Computed values

1. hexagonal CaLaNi₆Pt₂B₂ (P6/mmm, #191): r²SCAN lanthanum 5d occupation number per atom 2.4, mean energy of the filled lanthanum 5d states measured from the Fermi level -3.62 eV, lanthanum 4f occupation number per atom 0.3, mean energy of the filled lanthanum 4f states measured from the Fermi level -2.42 eV, nickel 3d occupation number per atom 8.8, mean energy of the filled nickel 3d states measured from the Fermi level -2.15 eV
2. orthorhombic GeO (Imm2, #44): r2SCAN+rVV10 shortest Ge–O distance 1.93 Å